compound  space group  functional  result
ZrSiSb  P4/nmm  vdW-DF-cx  D_calc 6.67 g/cm3; energy above the convex hull of competing phases 6 meV/atom; DOS at E_F 0.35 per eV per atom
Si₇C₇F  P3̄m1  r2SCAN+rVV10  D_calc 3.16 g/cm3; energy above the convex hull of competing phases 40 meV/atom; cohesive energy per atom 6.44 eV/atom
Zr₃Pb₂C₂  R3̄m  DFT-PBEsol  D_calc 9.36 g/cm3; energy above the convex hull of competing phases 75 meV/atom; DOS at E_F 0.33 per eV per atom
TaPd₂₄Cu₂Zn₁₀Al₁₁  P3̄m1  DFT-r2SCAN  D_calc 9.34 g/cm3; energy above the convex hull of competing phases 30 meV/atom; cohesive energy per atom 4.20 eV/atom; DOS at E_F 0.34 per eV per atom
In₂HfN₂  P3̄m1  DFT-r2SCAN  D_calc 8.37 g/cm3; energy above the convex hull of competing phases 178 meV/atom; cohesive energy per atom 4.87 eV/atom
CsSc₃O₅  P2₁/m  DFT-r2SCAN  D_calc 4.10 g/cm3; energy above the convex hull of competing phases 31 meV/atom; cohesive energy per atom 6.41 eV/atom
AgPbCu₁₅Zn₇Sn₈S₃₂  P1  r2SCANh  D_calc 4.71 g/cm3; energy above the convex hull of competing phases 26 meV/atom
Mg₄CdV₃F₁₆  Imm2  r2SCAN+U  D_calc 3.83 g/cm3; energy above the convex hull of competing phases 25 meV/atom